{"formula": "Ge_Zr in a-ZrB2", "case": "mean of the per-site values", "xc": "r²SCAN", "remark": "not checked against measurements; a learned potential made the glass; some hops end in hardly any well; sites were chosen for an easy hop of the host's atom", "vacancy exchange barrier with a neighboring Zr vacancy [eV]": 0.50}
{"formula": "P_Zr in a-ZrB2", "case": "mean of the per-site values", "xc": "RPBE on r2SCAN geometries", "remark": "not checked against measurements; a learned potential made the glass; some hops end in hardly any well; sites were chosen for an easy hop of the host's atom", "vacancy exchange barrier with a neighboring Zr vacancy [eV]": 0.48}